compound	space group	method	volume per atom [Å^3/atom]
Ca2Co2GeN	Immm	r2SCAN	17.2